Formula & Case & Theory & Remark & Result \\
\hline
hydrogen substituting for oxygen (H_O) in a-InGaZnO$_{4}$ at a low density of 4.75 g/cm³ & E$_{F}$ − E$_{CBM}$ = 0, vs. ½O$_{2}$ and ½H$_{2}$ & DD-PBE0 & a learned potential made the glass; not checked against measurements; some of its traps are shallow in r2SCAN, and may ionise in a larger cell & site-to-site variation (standard deviation) of ΔH$_{f}$ for the defect with charge -1 0.54 eV \\
oxygen vacancy in amorphous In–Ga–Zn–O (In:Ga:Zn = 3:2:1) & E$_{F}$ at the CBM, referenced to ½O$_{2}$ & HISS & a learned potential made the glass; not checked against measurements & site-to-site variation (standard deviation) of ΔH$_{f}$ for the defect with charge +2 0.61 eV \\
O interstitial in 2:1:2 (In:Ga:Zn) amorphous In-Ga-Zn oxide & E$_{F}$ at the CBM, referenced to ½O$_{2}$ & HSE06 (relaxed in HSE06) & a learned potential made the glass; not checked against measurements, and a related check on crystals missed & site-to-site variation (standard deviation) of ΔH$_{f}$ for the defect with charge 0 0.20 eV; site-to-site variation (standard deviation) of ΔH$_{f}$ for the defect with charge -1 0.16 eV; site-to-site variation (standard deviation) of ΔH$_{f}$ for the defect with charge -2 0.35 eV \\
O vacancy holding one H in amorphous In-Ga oxide (In:Ga = 2:1) & E$_{F}$ − E$_{CBM}$ = 0, vs. ½O$_{2}$ and ½H$_{2}$ & r2SCAN meta-GGA & a learned potential made the glass; not checked against measurements & site-to-site variation (standard deviation) of ΔH$_{f}$ for the defect with charge +1 0.33 eV \\
an O vacancy holding one H in amorphous In-Zn oxide (In:Zn = 1:5) & Fermi level at the conduction band minimum, against ½O2 and ½H2 & DD-PBE0 & a learned potential made the glass; not checked against measurements & site-to-site variation (standard deviation) of ΔH$_{f}$ for the defect with charge +1 0.34 eV \\
V_O containing one H in amorphous In_5Ga_1Zn_3O_x & E$_{F}$ − E$_{CBM}$ = 0, vs. ½O$_{2}$ and ½H$_{2}$ & r2SCAN meta-GGA & a learned potential made the glass; not checked against measurements & site-to-site variation (standard deviation) of ΔH$_{f}$ for the defect with charge +1 0.37 eV \\
O vacancy holding one H in amorphous In-Ga oxide (In:Ga = 1:1) & E$_{F}$ − E$_{CBM}$ = 0, vs. ½O$_{2}$ and ½H$_{2}$ & DD-PBE0 & a learned potential made the glass; not checked against measurements; some of its traps are shallow in r2SCAN, and may ionise in a larger cell & site-to-site variation (standard deviation) of ΔH$_{f}$ for the defect with charge -1 0.49 eV \\
Cl-doped amorphous In-Zn-O (one Cl_O, In:Zn = 1:1) & E$_{F}$ − E$_{CBM}$ = 0, vs. ½Cl$_{2}$ and ½O$_{2}$ & DD-PBE0 & a learned potential made the glass; not checked against measurements; some sites trap no further electrons & site-to-site variation (standard deviation) of ΔH$_{f}$ for the defect with charge +1 0.36 eV \\
N on O's site in amorphous In-Ga-Zn oxide (In:Ga:Zn = 5:1:6) & Fermi level at the conduction band minimum, against ½N2 and ½O2 & HSE06 (relaxed in HSE06) & a learned potential made the glass; not checked against measurements, and a related check on crystals missed & site-to-site variation (standard deviation) of ΔH$_{f}$ for the defect with charge +1 0.50 eV; site-to-site variation (standard deviation) of ΔH$_{f}$ for the defect with charge 0 0.21 eV; site-to-site variation (standard deviation) of ΔH$_{f}$ for the defect with charge -1 0.30 eV \\
doubly H-occupied O vacancy in amorphous indium gallium zinc oxide (In:Ga:Zn = 4:2:3) & E$_{F}$ − E$_{CBM}$ = 0, vs. ½O$_{2}$ and ½H$_{2}$ & DD-PBE0 & a learned potential made the glass; not checked against measurements & site-to-site variation (standard deviation) of ΔH$_{f}$ for the defect with charge +2 0.37 eV; site-to-site variation (standard deviation) of ΔH$_{f}$ for the defect with charge 0 0.44 eV \\
an O vacancy in amorphous In-Ga-Zn oxide (In:Ga:Zn = 2:3:1) & Fermi level at the conduction band minimum, against ½O2 & DD-PBE0 & a learned potential made the glass; not checked against measurements; some of its traps are shallow in r2SCAN, and may ionise in a larger cell & site-to-site variation (standard deviation) of ΔH$_{f}$ for the defect with charge 0 0.47 eV \\
Cl at an interstitial site in amorphous In-Zn oxide (In:Zn = 1:3 at. ratio) & E$_{F}$ at the CBM, referenced to ½Cl$_{2}$ & HSE06 hybrid DFT & a learned potential made the glass; not checked against measurements & site-to-site variation (standard deviation) of ΔH$_{f}$ for the defect with charge -1 0.21 eV \\
interstitial F in amorphous In-Ga-Zn oxide (In:Ga:Zn = 1:3:2) & Fermi level at the conduction band minimum, against ½F2 & DD-PBE0 & a learned potential made the glass; not checked against measurements & site-to-site variation (standard deviation) of ΔH$_{f}$ for the defect with charge -1 0.20 eV \\
Cl-doped amorphous In-Ga-O (one Cl_O, In:Ga = 1:2) & E$_{F}$ − E$_{CBM}$ = 0, vs. ½Cl$_{2}$ and ½O$_{2}$ & DD-PBE0 & a learned potential made the glass; not checked against measurements; some of its traps are shallow in r2SCAN, and may ionise in a larger cell & site-to-site variation (standard deviation) of ΔH$_{f}$ for the defect with charge -1 0.65 eV \\
F at an interstitial site in amorphous In-Ga oxide (In:Ga = 1:5 at. ratio) & E$_{F}$ at the CBM, referenced to ½F$_{2}$ & r2SCAN meta-GGA & a learned potential made the glass; not checked against measurements & site-to-site variation (standard deviation) of ΔH$_{f}$ for the defect with charge -1 0.26 eV \\
V_O in a-In-Zn-O (In:Zn = 5:1) & E$_{F}$ at the CBM, referenced to ½O$_{2}$ & DD-PBE0 & a learned potential made the glass; not checked against measurements & site-to-site variation (standard deviation) of ΔH$_{f}$ for the defect with charge +2 0.67 eV \\